1. tantalum niobium nitride Ta3Nb4N7 [Amm2, no. 38], hafnium dopant on a niobium site (site 4 of 4), 25% Hf: r²SCAN density of states within about 0.4 eV of the Fermi level 0.235 states/eV per atom
2. nickel aluminum silicide Ni12AlSi3 [P4/mmm, no. 123]: r²SCAN+rVV10 density of states within about 0.4 eV of the Fermi level 0.725 states/eV per atom
3. SnGe3Si10 [R3m, no. 160], carbon dopant on a silicon site (site 7 of 10), 1 in 30: r²SCAN+SOC density of states within about 0.4 eV of the Fermi level 0.083 states/eV per atom
4. LaY3Zn3Ga [R3m]: r²SCAN-L density of states within about 0.4 eV of the Fermi level 0.823 states/eV per atom
5. lanthanum zinc gallium germanide LaZn2GaGe [Cmme, no. 67]: HSE06 density of states within about 0.4 eV of the Fermi level 0.175 states/eV per atom
6. Sc3Ru2Cu intermetallic [P4/mmm, no. 123], nickel dopant on a ruthenium site, 25% Ni: HSE06 density of states within about 0.4 eV of the Fermi level 0.472 states/eV per atom
7. IrBiO4 [P21/c]: HSE06 density of states within about 0.4 eV of the Fermi level 0.378 states/eV per atom
8. Zr3S4Te2 [P3m1, no. 156], neutral zirconium-site vacancy (site 3 of 3), 36-atom cell: rev-vdW-DF2 (remark: doubtful: the cell, or its vacuum, may be too small for this result) density of states within about 0.4 eV of the Fermi level 0.286 states/eV per atom
9. Sr4MoVO8 [Cmmm], neutral O vacancy (next to 1 Mo), 28-atom cell: PBEsol density of states within about 0.4 eV of the Fermi level 0.388 states/eV per atom, spin polarisation near the Fermi level 13.48 %, net spin moment of the cell 1.63 μB, largest spin moment on one atom 0.690 μB
10. tantalum iridium silicide TaIrSi [Pnma, no. 62], silver dopant on a tantalum site, 6.25% Ag: HSE06 density of states within about 0.4 eV of the Fermi level 0.235 states/eV per atom
11. rubidium copper hafnium telluride Rb2Cu2HfTe4 [C2/m, no. 12]: PBEsol density of states within about 0.4 eV of the Fermi level 0.145 states/eV per atom, shear modulus (Hill average) 18.91 GPa, Young's modulus (Hill average) 47.68 GPa, Poisson's ratio (Hill average) 0.261
12. calcium hafnium platinum phosphide Ca2HfPt7P3 [F222, no. 22], palladium dopant on a platinum site (site 2 of 4), 1 in 14: r²SCAN density of states within about 0.4 eV of the Fermi level 0.313 states/eV per atom
13. iron aluminum silicide Fe2Al3Si [Fd-3m, no. 227], thallium dopant on an aluminum site, 1 in 12: HISS density of states within about 0.4 eV of the Fermi level 0.258 states/eV per atom
14. Ta2WCo9 intermetallic [P4/mmm, no. 123], neutral tungsten-site vacancy, 48-atom cell: PBEsol density of states within about 0.4 eV of the Fermi level 1.195 states/eV per atom
15. titanium boride Ti5B6 [Cmmm, no. 65], tungsten dopant on a titanium site (site 3 of 3), 1 in 20: HSE06 (remark: doubtful: the average over energy may be far from the value at the Fermi level itself, and can even change the other way) density of states within about 0.4 eV of the Fermi level 0.285 states/eV per atom
16. RuPt2CuAl8 [P422], Ga substituting for Pt (next to 8 Al and 2 Cu), 1 in 8: r²SCAN (remark: doubtful: the cells may differ in a second way, such as a distortion that only some of them made, so their differences needn't come from the stated change) density of states within about 0.4 eV of the Fermi level 0.400 states/eV per atom